DFT results

OH-terminated 4H-SiC(0001) (one OH per surface Si atom), reaction Ru(tmm)(CO)3 → Ru(tmm)(CO)2* + CO (Ru(tmm)(CO)3 = tricarbonyl(trimethylenemethane)ruthenium), 0.98 nm² of surface per supercell by r²SCAN+rVV10 (remark: on the hexagonally stacked one of this polytype's two terraces) => Bader charge of the reacting O atom at the transition state -1.47 e, Bader charge of the reacting Ru atom at the transition state 0.82 e, Bader charge of the reacting C atom at the transition state 1.18 e
planar-constrained hexagonal h-AlN with 16.7% of the cations replaced by B, wz (0001) in-plane lattice, ε_∥ = +3%, 1 SQS, Al40B8N48 by HSE06 on r²SCAN+rVV10 geometries (remark: not checked against measurements) => highest filled level relative to the wurtzite film's (aligned at the anions) 0.09 eV, lowest empty level relative to the wurtzite film's (aligned at the anions) 0.07 eV
wurtzite AlN (space group P63mc), Hf on Al's site next to a vacancy of Al, in its lowest form at each charge by r²SCAN (remark: not checked against measurements) => transition level above valence band (-1/-2) 1.99 eV, pressure coefficient of the transition level's height above the valence band (-1/-2) 4 meV/GPa, pressure coefficient of the transition level's depth below the conduction band (-1/-2) 38 meV/GPa
SiMe3(OH) adsorbed on hydroxylated α-Al2O3(0001), with 15.3 bridging OH per nm², coverage 0.73 × 10¹⁴ cm⁻², molecular state by RPBE-D3//r²SCAN+rVV10 (remark: not checked against measurements) => adsorption energy (negative if bound) -0.92 eV
Al (space group Fm-3m), free-standing 0.69 nm thick (111) film, thickness: 3 atomic layers, adsorbate: F (ordered, top side only), coverage: 7.3 atoms/nm² by RPBE on rescaled r²SCAN geometries (remark: this method missed its lab check on elements' work functions; partly reconstructed from the ideal cut) => work function (mean of the top and bottom faces) 4.20 eV
the gas-phase dissociative electron attachment e⁻ + Si(iBu)Cl3 → SiCl3 + iBu⁻ by PBE0-D3(BJ)//ωB97X-D3(BJ) (remark: not checked against measurements) => thermochemical threshold energy at 0 K 3.80 eV
180° domain boundary on (21-30) in wurtzite ZnO, an IDB* broken by a kink at every 2.5 cells, which steps forward by shifting these kinks along, with both directions across the polar axis strained by +2% by LDA on r²SCAN+rVV10 geometries (remark: not checked against measurements) => wall energy 183.9 mJ/m², barrier for the whole wall to move one step 71.3 mJ/m²
Cs + Re system (two neutral atoms in free space), energy: CM frame, scattering: classical, potential: repulsive part, state: lowest found by scalar-relativistic CCSD(T) (remark: not checked against measurements; less sure, as one determinant describes the pair poorly) => momentum-transfer cross section (at 100 eV) 5.90 Å², momentum-transfer cross section (at 300 eV) 3.84 Å², momentum-transfer cross section (at 1000 eV) 2.21 Å², momentum-transfer cross section (at 3000 eV) 1.24 Å²
gas-phase dissociative ionization e⁻ + 1,2,4,5-C6H2F4 → C6H2F3 (SMILES Fc1[c]cc(F)c(F)c1) + F⁺ + 2 e⁻, parent molecule: 1,2,4,5-tetrafluorobenzene by r²SCAN-D4//ωB97X-D3(BJ) => thermochemical threshold energy at 0 K 22.73 eV
amorphous HfO2 with 6.7×10¹⁴ OH/cm², reaction O-[C4H12NSi]* + HfCl4 → O-HfCl3* + [C4H12NSi]Cl at a full inhibitor layer of bis(dimethylamino)dimethylsilane (bound by SiMe2(NMe2)2 + H* → SiC4H12N* + C2H7N; 1.7 per nm²), less one molecule per cell,, 1.19 nm² of surface per supercell by rev-vdW-DF2//r²SCAN+rVV10 (remark: not checked against measurements; from a constrained structure, not a true saddle; one patch of a glass that a learned potential made; other bonds change too) => transition-state energy (relative to the separated reactants) -0.12 eV, activation barrier (from the adsorbed state) 1.66 eV
a-Al2O3/a-InGaZn4O7 stack, O atom (bonded to 1 H at 0.98 Å and 2 Al at 1.82 to 1.91 Å; bonded to the added H; 1.8 Å into the amorphous Al2O3 from the interface) at an O vacancy with added 2 H (charge +4; 1.6 Å into the amorphous Al2O3 from the interface) in a stack by HSE06 ΔSCF (remark: atoms' shifts narrowly missed their lab check; one small model of the interface; includes a wider rearrangement of the stack; atoms move off their sites; the passivant doesn't stay bonded at the defect) => core-level O 1s binding-energy shift (relative to the same atom without the defect) 4.36 eV
16-formula-unit anatase TiO2 cell containing 1 Al_Ti and 1 Cl_O, stress-free P1 structure, lowest-energy arrangement identified, parent anatase axes, a ≤ b by GGA-PBEsol (remark: not checked against measurements) => lattice constant a 3.756 Å, lattice constant b 3.822 Å, lattice constant c 9.538 Å, volume per formula unit 34.23 Å³, largest deviation of a cell angle from 90° 0.2 degrees
bare α-quartz SiO2(0001), closed by siloxane bridges, recoil ejection of O from the surface, kick 25° from the outward normal at a random open azimuth to the O atom, which has 2 O-Si bonds to the surface and is outermost, 1.44 nm² cell at 0 K by r²SCAN+rVV10 on r²SCAN geometries (remark: not checked against measurements) => frozen-atom removal energy (to take neutral O far away with every atom frozen) 9.10 eV
amorphous Ga2O3, Ga atom (bonded to 5 O at 1.90 to 1.97 Å) (the lower in coupling of 2 such), defect-free, quenched sample 2 by r²SCAN with semicore states (remark: such values missed their lab check; a learned potential made the glass) => quadrupole coupling C_Q of ⁷¹Ga 17.7 MHz
O(2×2)/Ru(0001) surface with hcp-site O at 1/4 ML coverage, Br atom (bonded to Hf) of intact adsorbed HfBr4, coverage = 0.99/nm2 by r²SCAN ΔSCF on r²SCAN+rVV10 geometries (remark: not checked against measurements; partly dissociated, with a bond stretched by over 18%; a bond of the surface opens) => core-level Br 3d5/2 binding-energy shift (relative to Br bonded to Hf in gaseous HfBr4, after adding the adsorbate-free surface's work function) -2.22 eV, initial-state part of the Br 3d5/2 shift (relative to Br bonded to Hf in gaseous HfBr4, after adding the adsorbate-free surface's work function) -0.45 eV, final-state (screening) part of the Br 3d5/2 shift (relative to Br bonded to Hf in gaseous HfBr4, after adding the adsorbate-free surface's work function) -1.77 eV
gaseous GeMe3(NHMe), name: trimethyl(methylamino)germane by ωB97M-V//ωB97X-D3(BJ) => change in the cation's energy on relaxing from the neutral's geometry -0.65 eV
the gas-phase dissociation BCpCl2⁺ → BCpCl⁺ + Cl by ωB97M-V//ωB97X-D3(BJ) (remark: not checked against measurements) => dissociation energy at 0 K 1.55 eV
NiAl (110) surface, bare before adsorption, with 4.3 × 10¹⁴ O atoms/cm² adsorbed, reaction O(g) → O(surface), periodic surface cell, 0.92 nm² in area by rev-vdW-DF2//r²SCAN+rVV10 (remark: r2SCAN+rVV10 missed its lab check) => mean reaction energy (from zero up to this coverage) -6.60 eV
Si, substitutional Ir dopant, neutral charge state, 1 unpaired electron, defect concentration 1 × 10²⁰ cm⁻³ by HSE06 (partly with r²SCAN force constants) + T-matrix and Boltzmann transport (remark: the same calculation in r2SCAN missed its lab check; leaves out scattering by the defect's spin or reorientation; rough, as its electronic state depends on the k-points) => mean phonon-defect scattering rate (1 THz) 5.1 ns⁻¹, mean phonon-defect scattering rate (1.5 THz) 290 ns⁻¹, mean phonon-defect scattering rate (2 THz) 260 ns⁻¹, mean phonon-defect scattering rate (3 THz) 250 ns⁻¹, mean phonon-defect scattering rate (4 THz) 130 ns⁻¹, mean phonon-defect scattering rate (6 THz) 120 ns⁻¹
TaPt2 (space group Cmcm), r2SCAN structure, axes c < b < a by r²SCAN => mean Fermi velocity 6.13 ×10⁵ m/s
the gas-phase reaction Mo(CO)5 + Si(OH)(NH2)3 → MoH(OSi(NH2)3)(CO)5, second reactant: a molecular model of a silanol on nitride; surface modeled: silicon nitride by PBE0-D3(BJ)//ωB97X-D3(BJ) (remark: not checked against measurements) => activation enthalpy at 298 K (from separated reactants, singlet path) 83.4 kJ/mol
gas-phase dissociation GeMe(OMe)2 → GeMe(OMe) + OCH3 by PBE0-D3(BJ)//ωB97X-D3(BJ) (remark: not checked against measurements) => bond dissociation energy at 0 K 2.07 eV
zinc-blende phase of AlN in which beryllium substitutes for 8.33% of the cations and oxygen for 8.33% of the anions, cell and ions relaxed to zero stress, single Al44Be4N44O4 SQS cell by r²SCAN (remark: the same calculation in HSE06 missed its lab check) => calculated band gap (counting any defect levels) 3.79 eV
O vacancy (V_O) in an MIM stack of monoclinic ZrO2(010) with TiN(001) electrodes, 5.5 more O atoms/nm², N = 9.2×10¹³ cm⁻², m-ZrO2 site coordinated to 3 Zr, 4.2 Å from the electrode's outermost plane at interface 2 by r²SCAN (remark: one site in one model; only its sign was checked against measurements) => shift of the electron barrier (positive if the effective work function rises) -0.35 eV